We ran SevenNet-0 (machine-learned potential) on AuScO₂ (space group R3̄m) and found that its G_Hill is 32.10 GPa, its Hill-averaged Young's modulus is 89.27 GPa, its elastic stiffness constant C11 is 173.7 GPa, its elastic stiffness constant C12 is 77.33 GPa, its elastic stiffness constant C13 is 114.6 GPa and its elastic stiffness constant C33 is 365.3 GPa.
We ran Stillinger-Weber (force field) on CdHg4Zn3Te8 (space group P3m1) and found that its G_Hill is 17.36 GPa, its Hill-averaged Young's modulus is 46.37 GPa, its elastic stiffness constant C11 is 75.67 GPa, its elastic stiffness constant C12 is 37.21 GPa, its elastic stiffness constant C13 is 31.97 GPa and its elastic stiffness constant C33 is 70.37 GPa.
We ran PET-OMat-S (machine-learned potential) on Pt₃IrCa₂ (space group R3̄m) and found that its G_Hill is 67.56 GPa, its Hill-averaged Young's modulus is 174.2 GPa, its elastic stiffness constant C11 is 233.8 GPa, its elastic stiffness constant C12 is 92.05 GPa, its elastic stiffness constant C13 is 83.83 GPa and its elastic stiffness constant C33 is 253.1 GPa.
When AlZnCl₄ (space group P1̄) is calculated with SevenNet-l3i5+D3(BJ) (machine-learned potential), the G_Hill is 5.68 GPa, the Hill-averaged Young's modulus is 14.50 GPa, the maximum zone-centre vibrational frequency of the computational cell is 514.7 cm-1 and the Poisson's ratio (Hill) is 0.276.
We ran PET-OMAD-S (machine-learned potential) on Ge₃SnS₃Se (space group R3m) and found that its G_Hill is 25.38 GPa, its Hill-averaged Young's modulus is 64.11 GPa, its elastic stiffness constant C11 is 96.56 GPa, its elastic stiffness constant C12 is 25.13 GPa, its elastic stiffness constant C13 is 35.64 GPa and its elastic stiffness constant C33 is 44.79 GPa.
When Cd5HgSTe5 (space group P3m1) is calculated with PET-OMat-S (machine-learned potential), the G_Hill is 13.49 GPa, the Hill-averaged Young's modulus is 35.97 GPa, the elastic stiffness constant C11 is 54.96 GPa, the elastic stiffness constant C12 is 29.68 GPa, the elastic stiffness constant C13 is 22.76 GPa and the elastic stiffness constant C33 is 62.57 GPa.
We ran PET-MAD-S 1.6 (machine-learned potential) on W₂AlCuO₈ (space group C2/c) and found that its G_Hill is 63.28 GPa, its Hill-averaged Young's modulus is 168.1 GPa, its maximum zone-centre vibrational frequency of the computational cell is 850.4 cm-1, its Poisson's ratio (Hill) is 0.329, its polycrystalline longitudinal sound velocity is 5.640 km/s and its S-wave velocity of the polycrystalline material is 2.850 km/s.
When SnZnRhRu (space group F4̄3m) is calculated with HSE (remark: doubtful: differences from other cells or methods may come from unequal k-meshes, smearings or other settings), the G_Hill is 101.5 GPa, the Hill-averaged Young's modulus is 260.8 GPa, the elastic stiffness constant C11 is 319.5 GPa, the elastic stiffness constant C12 is 143.6 GPa and the elastic stiffness constant C44 is 111.7 GPa.
We ran MACE-MPA-0 (machine-learned potential) on AgNiCo (space group I4mm) and found that its G_Hill is 55.08 GPa, its Hill-averaged Young's modulus is 145.4 GPa, its Poisson's ratio (Hill) is 0.320, its polycrystalline longitudinal sound velocity is 4.720 km/s, its S-wave velocity of the polycrystalline material is 2.429 km/s and its Debye temperature from elastic constants is 341.2 K.
When YMg₂As₂ (space group P3̄m1) is calculated with PET-OMat-S (machine-learned potential), the G_Hill is 31.73 GPa, the Hill-averaged Young's modulus is 81.89 GPa, the elastic stiffness constant C11 is 102.5 GPa, the elastic stiffness constant C12 is 45.07 GPa, the elastic stiffness constant C13 is 48.67 GPa and the elastic stiffness constant C33 is 96.07 GPa.
We ran SevenNet-0 (machine-learned potential) on ZnNi₄Sc (space group F4̄3m) and found that its G_Hill is 46.24 GPa, its Hill-averaged Young's modulus is 126.7 GPa, its elastic stiffness constant C11 is 202.2 GPa, its elastic stiffness constant C12 is 142.8 GPa, its elastic stiffness constant C44 is 62.15 GPa and its Poisson's ratio (Hill) is 0.370.
When ordered Hf₀.₅Zr₀.₅N (space group P3̄m1) is calculated with SevenNet-0 (machine-learned potential), the G_Hill is 106.3 GPa, the Hill-averaged Young's modulus is 280.6 GPa, the elastic stiffness constant C11 is 387.7 GPa, the elastic stiffness constant C12 is 193.0 GPa, the elastic stiffness constant C13 is 174.8 GPa and the elastic stiffness constant C33 is 484.2 GPa.
We ran PET-OMat-S (machine-learned potential) on Mg₃RbCsSiAs₄ (space group P2) and found that its G_Hill is 14.36 GPa, its Hill-averaged Young's modulus is 34.86 GPa, its maximum zone-centre vibrational frequency of the computational cell is 356.1 cm-1, its E_mix (ref. Rb₂Mg₃SiAs₄ and Cs₂Mg₃SiAs₄, both C222) is 0.844 meV per atom, its Poisson's ratio (Hill) is 0.213 and its polycrystalline longitudinal sound velocity is 3.317 km/s.
When VCu₃S₂Te₂ (space group Cmm2) is calculated with PET-OMAD-S (machine-learned potential), the G_Hill is 22.13 GPa, the Hill-averaged Young's modulus is 56.27 GPa, the Poisson's ratio (Hill) is 0.271, the polycrystalline longitudinal sound velocity is 3.618 km/s, the S-wave velocity of the polycrystalline material is 2.026 km/s and the Debye temperature from elastic constants is 241.1 K.
When La2Zn3Al (space group Cm) is calculated with PET-OMAD-S (machine-learned potential), the G_Hill is 26.71 GPa, the Hill-averaged Young's modulus is 69.11 GPa, the Poisson's ratio (Hill) is 0.294, the polycrystalline longitudinal sound velocity is 3.697 km/s, the S-wave velocity of the polycrystalline material is 1.998 km/s and the Debye temperature from elastic constants is 241.7 K.
When La2Co4SbAs3 (space group Amm2) is calculated with SevenNet-0 (machine-learned potential), the G_Hill is 19.36 GPa, the Hill-averaged Young's modulus is 53.48 GPa, the maximum zone-centre vibrational frequency of the computational cell is 277.0 cm-1, the E_mix (ref. LaCo₂As₂ and LaCo₂Sb₂, both I4/mmm) is -6.010 meV per atom, the Poisson's ratio (Hill) is 0.381 and the polycrystalline longitudinal sound velocity is 3.589 km/s.
We ran PET-OMat-S+D3(BJ) (machine-learned potential) on InAl2S3 (space group C2/m) and found that its G_Hill is 15.47 GPa, its Hill-averaged Young's modulus is 38.76 GPa and its Poisson's ratio (Hill) is 0.253.
We ran GGA-PBEsol on ZnMg₂PbSeTe₃ (space group Amm2) and found that its G_Hill is 19.30 GPa, its Hill-averaged Young's modulus is 50.46 GPa, its Poisson's ratio (Hill) is 0.307, its polycrystalline longitudinal sound velocity is 3.338 km/s, its S-wave velocity of the polycrystalline material is 1.760 km/s and its Debye temperature from elastic constants is 197.5 K.
When CdZnGeSe₄ (space group I4̄) is calculated with PET-MAD-S 1.6 (machine-learned potential), the G_Hill is 18.58 GPa, the Hill-averaged Young's modulus is 47.29 GPa, the maximum zone-centre vibrational frequency of the computational cell is 270.0 cm-1, the Poisson's ratio (Hill) is 0.273, the polycrystalline longitudinal sound velocity is 3.428 km/s and the S-wave velocity of the polycrystalline material is 1.917 km/s.
We ran PET-OMAD-S (machine-learned potential) on Ca3Be2Cu2As4 (space group P-3m1) and found that its G_Hill is 43.93 GPa, its Hill-averaged Young's modulus is 108.7 GPa, its elastic stiffness constant C11 is 154.8 GPa, its elastic stiffness constant C12 is 45.28 GPa, its elastic stiffness constant C13 is 34.74 GPa and its elastic stiffness constant C33 is 98.53 GPa.
When HgAlTlSnBr4 (space group Cm) is calculated with PET-MAD-S 1.6 (machine-learned potential) (remark: doubtful: it relaxed to a cell whose proportions differ from the given one's by over 8%), the G_Hill is 6.75 GPa, the Hill-averaged Young's modulus is 17.52 GPa, the maximum zone-centre vibrational frequency of the computational cell is 187.3 cm-1, the E_mix (ref. HgTl₂SnBr₄ and HgAl₂SnBr₄, both C2/m) is 13.53 meV per atom, the Poisson's ratio (Hill) is 0.298 and the polycrystalline longitudinal sound velocity is 2.050 km/s.
We ran r²SCAN on SnMn₂Sr₂Ge (space group Imma) (remark: not the ground state; doubtful) and found that its G_Hill is 29.79 GPa, its Hill-averaged Young's modulus is 72.50 GPa, its maximum zone-centre vibrational frequency of the computational cell is 189.4 cm-1, its Poisson's ratio (Hill) is 0.217, its polycrystalline longitudinal sound velocity is 4.089 km/s and its S-wave velocity of the polycrystalline material is 2.458 km/s.
We ran PET-MAD-S 1.6 (machine-learned potential) on Ru₅PdTa₂Si₄ (space group I4/mmm) and found that its G_Hill is 82.38 GPa, its Hill-averaged Young's modulus is 219.2 GPa, its maximum zone-centre vibrational frequency of the computational cell is 377.0 cm-1, its E_mix (ref. TaRu₃Si₂ and TaPd₃Si₂, both P4/mmm) is 5.851 meV per atom, its Poisson's ratio (Hill) is 0.330 and its polycrystalline longitudinal sound velocity is 5.438 km/s.
We ran MACE-MPA-0 (machine-learned potential) on SnHgAg₂S₂Te₂ (space group C2) and found that its G_Hill is 10.30 GPa, its Hill-averaged Young's modulus is 28.18 GPa, its maximum zone-centre vibrational frequency of the computational cell is 264.2 cm-1, its Poisson's ratio (Hill) is 0.368, its polycrystalline longitudinal sound velocity is 2.884 km/s and its S-wave velocity of the polycrystalline material is 1.319 km/s.